Simulation summary

[MACE-MPA-0 (machine-learned potential)] Sn₅Sb (space group Cm): energy of formation = 0.02 eV per atom
[optB88-vdW] HfZrS₄ (space group C2/m) (remark: doubtful: it includes the strain energy of another functional's geometry): energy of formation = -1.78 eV per atom
[PBEsol] SnGe3 (space group P3m1): energy of formation = 0.06 eV per atom
[PBE] orthorhombic SrCuO₂: energy of formation = -1.72 eV per atom
[MACE-MPA-0 (machine-learned potential)] Pt₃Pd₂ (space group C2/m): energy of formation = -0.03 eV per atom
[PET-OMat-S (machine-learned potential)] RbKSr₆ (space group P6̄m2): energy of formation = 0.11 eV per atom
[PBEsol] Li3SbO4 (space group I4/mmm): energy of formation = -1.85 eV per atom
[vdW-DF-C09] Hf₂ZrC₃ (space group C2/m) (remark: doubtful: it includes the strain energy of another functional's geometry): energy of formation = -1.08 eV per atom
[LDA] In₃Al₃P₃Sb₂As (space group P31m) (remark: doubtful: it includes the strain energy of another functional's geometry): energy of formation = -0.20 eV per atom
[SevenNet-l3i5 (machine-learned potential)] Pb₂CGe (space group R3m): energy of formation = 0.98 eV per atom
[LDA] IrPtSi₂ (space group P2₁/m) (remark: doubtful: it includes the strain energy of another functional's geometry): energy of formation = -0.79 eV per atom
[PBE] PdNi₃GeSi (space group P2₁/m): energy of formation = -0.41 eV per atom
[PBEsol] Sc2TaNbO8 (space group P2) (remark: doubtful: it includes the strain energy of another functional's geometry): energy of formation = -3.22 eV per atom
[PBE] ZrTiN₂ (space group P4/mmm): energy of formation = -1.68 eV per atom
[SevenNet-0 (machine-learned potential)] YLuO₃ (space group P3m1): energy of formation = -3.58 eV per atom
[PBEsol] HfSnGeSiO₈ (space group P1̄): energy of formation = -2.32 eV per atom